Calculated properties

Cr3Si in Pm-3n by GAM => electronic DOS in a window of about ±0.4 eV centered on the Fermi energy 0.725 states/eV per atom
Ge$_{2}$Si$_{3}$C$_{2}$ in Cm, $\mathrm{C_{Ge}}^{0}$ center (site 1 of 4), 42-atom cell by AM05 => electronic DOS in a window of about ±0.4 eV centered on the Fermi energy 0.130 states/eV per atom
Y$_{8}$C$_{3}$NS$_{4}$ in R$\bar{3}$m, $\mathrm{Y_{i}}^{0}$ center, 32-atom cell by mBEEF => electronic DOS in a window of about ±0.4 eV centered on the Fermi energy 0.208 states/eV per atom
Sr2Ir2GaSi in P4mm, neutral Ar interstitial, 24-atom cell by AM05 => electronic DOS in a window of about ±0.4 eV centered on the Fermi energy 0.471 states/eV per atom
L12 MnPt$_{3}$ in Pm$\bar{3}$m, $\mathrm{Mg_{Mn}}$ center, 1 in 8 by OFR2 => electronic DOS in a window of about ±0.4 eV centered on the Fermi energy 0.758 states/eV per atom, electron spin polarization in an energy window around E$_{F}$ 22.63 %, net magnetic moment of the simulation cell (spin only) 29 μ_B, largest local magnetic moment (spin contribution) 3.822 μ_B
Y$_{3}$Pd$_{2}$Zn in P$\bar{3}$m1, $\mathrm{V_{Y}}^{0}$ center (next to 7 Pd, 6 Y and 1 Zn), 36-atom cell by optB88-vdW => electronic DOS in a window of about ±0.4 eV centered on the Fermi energy 0.701 states/eV per atom
Ir$_{2}$Rh$_{9}$Pt in P4/mmm by DFT-PBEsol => electronic DOS in a window of about ±0.4 eV centered on the Fermi energy 1.288 states/eV per atom
Y$_{4}$Ir$_{4}$Ga in C2/m, $\mathrm{V_{Ir}}^{0}$ center (10-fold site), 27-atom cell by DFT-HSE06 => electronic DOS in a window of about ±0.4 eV centered on the Fermi energy 0.457 states/eV per atom
RuRh$_{5}$Ni$_{2}$ in I4/mmm, $\mathrm{Ag_{Ru}}$ center, 1 in 4 by DFT-r2SCAN => electronic DOS in a window of about ±0.4 eV centered on the Fermi energy 1.013 states/eV per atom, electron spin polarization in an energy window around E$_{F}$ -16.61 %, net magnetic moment of the simulation cell (spin only) 21.64 μ_B, largest local magnetic moment (spin contribution) 1.367 μ_B
Co2AlSi2 in P-3m1, Zn substituting for Co, 1 in 12 by DFT-PBEsol => electronic DOS in a window of about ±0.4 eV centered on the Fermi energy 0.253 states/eV per atom
CsCl-type cobalt monosilicide in Pm$\bar{3}$m, $\mathrm{W_{Co}}$ center, 12.5% W by r2SCAN+rVV10 => electronic DOS in a window of about ±0.4 eV centered on the Fermi energy 0.303 states/eV per atom, electron spin polarization in an energy window around E$_{F}$ 4.86 %, net magnetic moment of the simulation cell (spin only) 5.121 μ_B, largest local magnetic moment (spin contribution) 0.972 μ_B
Ti$_{2}$AlC MAX phase in P6$_{3}$/mmc, $\mathrm{Si_{Ti}}$ center, 1 in 16 by DFT-HSE06 => electronic DOS in a window of about ±0.4 eV centered on the Fermi energy 0.276 states/eV per atom
Nb$_{2}$V$_{3}$Fe in R$\bar{3}$m by SCAN+rVV10 => electronic DOS in a window of about ±0.4 eV centered on the Fermi energy 0.970 states/eV per atom
WMo$_{3}$N$_{2}$ in P$\bar{4}$m2, $\mathrm{N_{i}}^{0}$ center, 24-atom cell by HSE12s => electronic DOS in a window of about ±0.4 eV centered on the Fermi energy 0.408 states/eV per atom
InAl$_{8}$ in I4/mmm by DFT (LDA) (remark: doubtful) => electronic DOS in a window of about ±0.4 eV centered on the Fermi energy 0.437 states/eV per atom
Ru$_{4}$Ir$_{4}$Co in I4/mmm, $\mathrm{V_{Ir}}^{0}$ center, 27-atom cell by DFT-PBEsol => electronic DOS in a window of about ±0.4 eV centered on the Fermi energy 1.054 states/eV per atom, electron spin polarization in an energy window around E$_{F}$ -3.34 %, net magnetic moment of the simulation cell (spin only) 1.621 μ_B, largest local magnetic moment (spin contribution) 0.907 μ_B
Ca$_{2}$Pt$_{3}$Zn in R$\bar{3}$m, $\mathrm{V_{Ca}}^{0}$ center, 24-atom cell by vdW-DF-cx => electronic DOS in a window of about ±0.4 eV centered on the Fermi energy 0.396 states/eV per atom
HfNi4Au in F-43m, Pd substituting for Ni, 1 in 16 by DFT-HSE06 => electronic DOS in a window of about ±0.4 eV centered on the Fermi energy 0.432 states/eV per atom
Ca$_{3}$Sc$_{2}$HfAs$_{6}$ in C2/m, $\mathrm{Hf_{As}}^{0}$ center (site 2 of 2), 36-atom cell by DFT-r2SCAN => electronic DOS in a window of about ±0.4 eV centered on the Fermi energy 0.215 states/eV per atom
1T-vanadium disulfide, $\mathrm{Te_{V}}$ center, 11.1% Te by r2SCAN+D3(BJ) => electronic DOS in a window of about ±0.4 eV centered on the Fermi energy 0.390 states/eV per atom, electron spin polarization in an energy window around E$_{F}$ 66.07 %, net magnetic moment of the simulation cell (spin only) 8.464 μ_B, largest local magnetic moment (spin contribution) 1.227 μ_B
Ti$_{2}$Co$_{3}$Pt$_{3}$ in R$\bar{3}$m by LDA (VWN) => electronic DOS in a window of about ±0.4 eV centered on the Fermi energy 0.824 states/eV per atom, electron spin polarization in an energy window around E$_{F}$ -51.59 %, largest local magnetic moment (spin contribution) 1.053 μ_B
PdAl in P213, Mg substituting for Pd, 1 in 16 by DFT-PBEsol => electronic DOS in a window of about ±0.4 eV centered on the Fermi energy 0.180 states/eV per atom
Ag$_{2}$TeS in Cmc2$_{1}$, $\mathrm{V_{Ag}}^{0}$ center (next to 3 Ag, 1 S and 2 Te), 32-atom cell by DFT (LDA) => electronic DOS in a window of about ±0.4 eV centered on the Fermi energy 0.175 states/eV per atom
Zr3IrRhNiAl3 in P3, neutral Al-on-Zr antisite, 27-atom cell by DFT-PBEsol => electronic DOS in a window of about ±0.4 eV centered on the Fermi energy 0.547 states/eV per atom